yttrium cobalt platinum silicide (Y2CoPt3Si4) (P-4m2) was studied in r²SCAN, where its Co–Si nearest-neighbor distance equals 2.40 Å, its Pt–Si nearest-neighbor distance equals 2.40 Å and its Y–Si nearest-neighbor distance equals 3.13 Å.
calcium yttrium hafnium phosphide (Ca2YHfP4) (P2/m) was studied in r²SCAN, where its Y 4d PDOS per atom integrated over occupied states equals 2.0, its Hf 5d PDOS per atom integrated over occupied states equals 2.7, its P 3p PDOS per atom integrated over occupied states equals 4.2 and its barycentre of the filled part of the P 3p band referenced to the Fermi energy equals -1.65 eV.
Ni3FeSn2(PO4)6 (R3) was studied in r2SCAN+U, where its average atomic basin volume of nickel from Bader analysis equals 8.6 Å³, its average atomic basin volume of iron from Bader analysis equals 7.7 Å³, its average atomic basin volume of tin from Bader analysis equals 10.9 Å³, its average atomic basin volume of phosphorus from Bader analysis equals 2.9 Å³ and its average atomic basin volume of oxygen from Bader analysis equals 14.9 Å³.
C12H14FeN2O2S2 (P-1) was studied in r2SCAN+rVV10, where its average volume per atom equals 9.8 A^3/atom.
Within r²SCAN, Ba4AlNbO8 (Cmmm) is found to have a ΔE_hull of 20 meV per atom, an atomization energy per atom of 6.05 eV atom⁻¹ and a density of 6.18 g cm⁻³.
Within HSE, Na7O2I3 (Cmmm) is found to have a calculated E_g of 3.38 eV.
Within r²SCAN, zirconium ruthenium silicide (ZrRuSi) (P-62m) is found to have an unsigned quadrupole coupling constant (QCC) of Ru of 41.8 MHz and a Ru NQR frequency ν_NQR (highest line) of 12.4 MHz.
the Mg-Zr-Ni-Rh compound MgZrNiRh (F-43m) was studied in r²SCAN, where its ε_2^inter(3 eV) equals 16 and its ε_2^inter(5 eV) equals 9.1.
Ca3LaGa2 (Pmc21) was studied in r²SCAN, where its V_zz at the La nucleus equals 7.43 ×10²¹ V/m², its asymmetry parameter η of the La EFG tensor equals 0.17, its unsigned quadrupole coupling constant (QCC) of La equals 37.0 MHz and its La NQR frequency ν_NQR (highest line) equals 7.91 MHz.
Within r²SCAN, Ag2Cr2SbS6 (C2/m) is found to have a CBM effective mass of 5.10 m_e.
lanthanum rhodium indium arsenide (La2Rh3InAs4) (P-4m2) was studied in r²SCAN, where its Rh–As nearest-neighbor distance equals 2.45 Å, its In–As nearest-neighbor distance equals 2.71 Å and its La–As nearest-neighbor distance equals 3.25 Å.
C4H4Br2N2 (P-1) was studied in r2SCAN+rVV10, where its ΔE_hull equals 331 meV per atom, its atomization energy per atom equals 4.37 eV atom⁻¹ and its density equals 2.54 g cm⁻³.